Calculated properties

compound  space group  case  method  remark  result
Mo/Si-terminated tetragonal MoSi<sub>2</sub>(110) with one Mo atom at 2.3 Å depth replaced by Mg  -  -  RPBE on rescaled rev-vdW-DF2 geometries  the same calculation in rev-vdW-DF2 missed its lab check on pure metals  substitutional formation energy E<sub>form</sub> (Mg supplied by solid magnesium, Mo removed to solid molybdenum) 2.88 eV; solute segregation energy (zero at the corresponding site 4.6 Å deep, negative where this site is more stable) -0.30 eV
α-cristobalite SiO<sub>2</sub>(101) with 4.9 single Si-OH groups per nm²  -  reaction O-Ni(acac)* + H2S → O-Ni(SH)* + Hacac (co-reactant's ligand exchange; following O-H* + Ni(acac)2 → O-Ni(acac)* + Hacac; the grafted Ni is bonded to one O and one OH of the surface), slab model with a 1.63 nm² lateral cell  ωB97M-V//r²SCAN+rVV10  r2SCAN+rVV10 missed its lab check on barriers  ΔE‡ (from the adsorbed state) 0.67 eV; energy of the transition state above the separated reactants 0.14 eV; E<sub>b</sub>,rev referenced to the adsorbed products 0.24 eV; maximum uphill energy along the full pathway through desorption, from any state to any later one 1.52 eV
C  Fd-3m  Ga on C's site, charge 0, spin 1/2, about C3v symmetry, nucleus: Ga with 4 C at 1.78 to 1.86 Å, part of the defect, 1.86 Å from the atom with the most spin  HSE06  the isotropic part lacks core polarization  ⁶⁹Ga isotropic hyperfine coupling -155 MHz; ⁶⁹Ga anisotropic hyperfine parameter b (A∥ = a + 2b) 77.4 MHz
GaN(10-10) passivated with one NH<sub>2</sub> group on every outermost Ga and one H atom on every outermost N  -  band of the symmetric N-H stretch of weakly hydrogen-bonded NH2 bonded to Ga (one mode per cell) at the reacting site after the step N-H* + HfCl4 → N-HfCl3* + HCl, computational cell 1.0 nm² in area  PBEsol  the product may have lower forms  harmonic wavenumber 3345 cm^-1
AlN (wurtzite), Mg content 8.33% and Hf content 8.33% of cation sites  -  (0001)-oriented film at 0% epitaxial strain, biaxial, one Al<sub>40</sub>Mg<sub>4</sub>Hf<sub>4</sub>N<sub>48</sub> special quasirandom structure, uniform switching through the hexagonal layered (h-BN-type) phase  HSE06 on r²SCAN+rVV10 geometries  -  calculated band gap (at the transition state) 3.06 eV
zircon (ZrSiO<sub>4</sub>)  -  Se<sub>O</sub>  HSE06  this charge state isn't settled  nearest-neighbor Se-O distance (charge state +6) 1.64 Å; displacement of Se from the lattice site in charge state +6 1.49 Å; nearest-neighbor Se-O distance (charge state +4) 1.71 Å; displacement of Se from the lattice site in charge state +4 1.12 Å; nearest-neighbor Se-O distance (charge state +3) 1.73 Å; displacement of Se from the lattice site in charge state +3 0.90 Å
zinc-blende-type ZnO alloyed with Sc, with cation-site fractions of 12.5% Sc and 6.25% compensating vacancies  -  cell and ions relaxed to zero stress, single Zn<sub>39</sub>Sc<sub>6</sub>O<sub>48</sub> SQS cell  PBEsol  -  cell parameter a 4.540 Å
m-HfO<sub>2</sub>  -  Ti<sub>Hf</sub>–V<sub>O</sub> center, 3-fold Hf-coordinated O site, mean distance 2.08 Å, total magnetic moment 0 μB for q = +2 and 1 μB for q = +1  r2SCAN  from an extrapolated curve; such barriers missed their lab check, and real ones can be far lower  classical thermal barrier for electron capture from the 1D configuration-coordinate model, starting charge state +2 0.39 eV
clean InN(0001) surface with indium adatoms in a (2×2) arrangement  -  reaction N2H4(g) → N2H3* + H* (dissociative adsorption; N2H3 goes to the In rest atom and H to the In adatom) at an adatom and the nearest rest atom (bare In and bare In), slab model with a 1.30 nm² lateral cell  transition-state theory on HSE06-D3(BJ)//r²SCAN+rVV10  r2SCAN+rVV10 missed its lab check on barriers; its electronic state is in doubt  log₁₀ of the rate of crossing the barrier from the gas, per free site, in s⁻¹, at p = 1 Torr and T = 550 °C 3.3; log₁₀ of the rate of crossing the barrier from the gas, per free site, in s⁻¹, at p = 1 Torr and T = 700 °C 3.1
La at the Σ5 (210)[001] symmetric tilt grain boundary in bcc Mo  -  one solute atom per 0.89 nm²  PBEsol  the same calculation in r2SCAN missed its lab check  energy change on moving the solute from a substitutional site in bulk Mo to the most stable segregation site -1.87 eV
a-InGaZnO<sub>4</sub> surface at a coverage of 6.9 OH/nm²  -  band of the bend of OH bonded to two Zn (the lower in wavenumber of 2 such; one mode per cell) at the reacting site before the step O-H* + O-SiH3* → (O)2SiH2* + H2 (earlier: SiH3(NiPr2) binds at O-H and loses NiPr2 as HNiPr2), computational cell 1.2 nm² in area  r²SCAN+rVV10  not checked against measurements; one small patch, and a learned potential made the glass; less sure, as it couples to atoms that were held  IR intensity per cell from the dynamic dipole normal to the surface 1.2 km/mol
bare (110)-oriented tungsten surface  -  F atom (bonded to 3 W of the surface) of reacted CF2 (split into CF (on W) and F (on W)), coverage = 0.88/nm2  RPBE ΔSCF on r²SCAN+rVV10 geometries  its lab check passed, but had no case like this; other products may be lower  E<sub>B</sub>(F 1s) (E<sub>F</sub> = 0, calibrated to one experimental line) 684.84 eV
the reaction CH3NCHC(CH2)O* → CH3NCH* + CH2CO* on Ni/Si-terminated NiSi(010) (axes b < a < c)  -  -  rev-vdW-DF2  not checked against measurements  ΔE<sub>r</sub> (each adsorbed species calculated separately) -0.03 eV
aqueous oxidation of the Ge-Ge bond of GeH3-GeH3 (a cluster model of germanium) by ClO⁻  -  one-step oxidation, [etchant] = 1 M, 3 extra explicit H2O  ωB97M-V/C-PCM//B3LYP-D4  this method missed its lab check  ΔG(separated reactants → reactant complex) at 25 °C 43.2 kJ mol⁻¹; Gibbs energy of the transition state relative to the separated reactants (2 Ge-O bonds form, Ge-Ge breaks and O-Cl breaks, 25 °C) 122.3 kJ/mol; ΔG<sub>PC</sub> relative to isolated reactants (T = 25 °C) -303.0 kJ mol⁻¹
(-111)-oriented monoclinic ZrO<sub>2</sub> after surface hydroxylation (4.5 × 10¹⁴ OH/cm² in bridging sites)  -  C atom (bonded to 3 H and N; one of 8 alike) of intact adsorbed Sn(NMe2)4, coverage = 0.75/nm2  r²SCAN+rVV10  a bond of the surface opens  C-H bond distance 1.09 Å; C-N bond distance 1.47 Å; height above the topmost non-hydrogen atom of the adsorbate-free surface 1.5 Å
the aqueous cleavage of the Si-Si bond of SiF2-Si on an edge of a ten-atom cage cut from silicon and capped with H, as on a (100) face (a cluster model of silicon) by acid hydrolysis with H3O⁺  -  3 further explicit waters, etchant at 1 mol/L, associative path  r²SCAN-D4/SMD//B3LYP-D4  this method missed its lab check; the change with temperature is unreliable; rough, as its top isn't a saddle; probably too high, as the hydronium must stay beside the bond  log10(k<sub>Eyring</sub>/s⁻¹) per bond at 80 °C with 1 mol/L etchant -8.7; log10(k<sub>Eyring</sub>/s⁻¹) per bond at 160 °C with 1 mol/L etchant -6.8